DFT results

Compound  Space group  Theory  Hole effective mass mh* harmonically averaged over directions [m_0]
In3GaTeSe3  Pm  r2SCAN+D3(BJ)  0.735